Computed values

1. Ta5As4 [I4/m]: r2SCAN root-mean-square displacement of tantalum along the c axis at 298 K 0.059 Å, 298 K rms displacement ⟨u_⊥c²⟩^(1/2) of tantalum atoms 0.057 Å, root-mean-square displacement of arsenic along the c axis at 298 K 0.065 Å, 298 K rms displacement ⟨u_⊥c²⟩^(1/2) of arsenic atoms 0.066 Å
2. ordered CuIn0.5Ga0.5S2 [#82]: r2SCAN (remark: signs depend on the cell's orientation) electronic term of the EO tensor element r41 0.58 pm/V, electronic term of the EO tensor element r63 0.57 pm/V, electronic term of the EO tensor element r51 1.41 pm/V, electronic term of the EO tensor element r13 1.39 pm/V
3. YVO2(SeO3)2 [#39], free holes: HSE06+SOC thermoelectric power at room temperature and a carrier density of 1e+18 cm⁻³ 590 μV K⁻¹, thermoelectric power at room temperature and a carrier density of 1e+19 cm⁻³ 391 μV K⁻¹, thermoelectric power at room temperature and a carrier density of 1e+20 cm⁻³ 195 μV K⁻¹, thermoelectric power at room temperature and a carrier density of 1e+21 cm⁻³ 37 μV K⁻¹
4. ordered CdSiAs1.5P0.5 [#5], temp. 300 K: r2SCAN lattice thermal conductivity 8.4 W/m-K, lattice thermal conductivity κ_pure of isotopically pure material 8.6 W/m-K, phonon thermal conductivity for a grain size of 100 nm 2.9 W/m-K, thermal diffusivity due to phonons 5.3 mm²/s, CV 1.60 MJ/(m³ K), heat-capacity-weighted anharmonic linewidth-to-frequency ratio in percent 0.97
5. Cu3AsO4 [#215]: r2SCAN (remark: has imaginary modes) largest imaginary phonon frequency -122 cm⁻¹
6. ZnCo2O4 [Fd-3m], at 300 K: r²SCAN+U median mean free path of heat-carrying phonons 260 nm, median velocity of the phonons responsible for heat conduction 3.9 km s⁻¹, median relaxation time of heat-carrying phonons 46 ps
7. BaMg2F6 [#123]: r2SCAN ω_max 702 cm⁻¹, highest LO phonon frequency at Γ 700 cm⁻¹, phonon band center 269 cm⁻¹, Debye temperature from the first moment of the phonon density of states 517 K, maximum phonon gap 108 cm⁻¹, ZPE 50.1 meV per atom
8. La3GaOS5 [#62]: r2SCAN specific heat capacity at constant volume cV (T = 298 K) 0.344 J/(g K)
9. Cu2MnGeS4 [#121]: r2SCAN ω_max 386 cm⁻¹, highest LO phonon frequency at Γ 380 cm⁻¹, phonon band center 209 cm⁻¹, Debye temperature from the first moment of the phonon density of states 401 K, maximum phonon gap 65 cm⁻¹, ZPE 38.8 meV per atom
10. In3SbS2 [#31]: r²SCAN+rVV10 ω_max 255 cm⁻¹, phonon band center 117 cm⁻¹, Debye temperature from the first moment of the phonon density of states 224 K, maximum phonon gap 0 cm⁻¹, ZPE 21.7 meV per atom, specific heat capacity at constant volume cV (T = 298 K) 0.273 J/(g K)
11. Ca2VO3 [#164]: HSE06 high-frequency dielectric constant ε∞ 4.03, index of refraction (n) 2.01, birefringence Δn 0.030, sub-bandgap reflectance 0.112, electronic polarizability volume 8.85 Å³ per formula unit
12. Ba3BN3 [P4/mmm], holes: HSE06+SOC maximum power factor divided by relaxation time at room temperature 16 ×10¹⁰ W/(m K² s), maximum power factor divided by relaxation time at 600 K 53 ×10¹⁰ W/(m K² s), maximum power factor divided by relaxation time at 900 K 90 ×10¹⁰ W/(m K² s)
13. Cu9SbAs2S12 [#121]: HSE06+SOC thermopower of the undoped material at room temperature assuming DOS-proportional scattering -730 μV K⁻¹, thermopower of the undoped material at 600 K assuming DOS-proportional scattering -363 μV K⁻¹, thermopower of the undoped material at 900 K assuming DOS-proportional scattering -230 μV K⁻¹
14. C12H14CuN4O5 [C2]: r²SCAN+rVV10 average frequency weighted by the Cu partial VDOS 206 cm⁻¹, average frequency weighted by the C partial VDOS 883 cm⁻¹, average frequency weighted by the O partial VDOS 467 cm⁻¹, average frequency weighted by the N partial VDOS 696 cm⁻¹, average frequency weighted by the H partial VDOS 1685 cm⁻¹
15. defect chalcopyrite HgGa2Te4 [I-4]: r²SCAN+rVV10 specific heat capacity at constant volume cV (T = 298 K) 0.199 J/(g K)
16. InPS4 [#82]: HSE06 high-frequency dielectric constant ε∞ 4.87, index of refraction (n) 2.21, birefringence Δn 0.044, sub-bandgap reflectance 0.142, electronic polarizability volume 20.2 Å³ per formula unit [observed: refractive index 2.3495 (at 643.8 nm, in the basal plane)]